MGGAC predicts that the point defect Li_i^{0} in ordered Sn0.1875Si0.8125 in Cm (32-atom cell) has a calculated widest gap near the Fermi level of 0.793 eV and a calculated gap between filled and empty levels of 0.000 eV.
GW (G0W0 from r2SCAN) gives the point defect Hg_Cd in MgCdZn4S6 in R3 (1 in 4) a calculated widest gap near the Fermi level of 3.385 eV and a calculated gap between filled and empty levels of 3.385 eV.
r2SCAN meta-GGA predicts that GeSe2 in Fdd2 has a calculated widest gap near the Fermi level of 1.882 eV and a calculated gap between filled and empty levels of 1.882 eV. In the lab, GeSe2 (amorphous) shows an optical gap of 2.2 eV (optical absorption).
r2SCANh predicts that In6PAs5 in R3 has a calculated widest gap near the Fermi level of 0.775 eV and a calculated gap between filled and empty levels of 0.775 eV.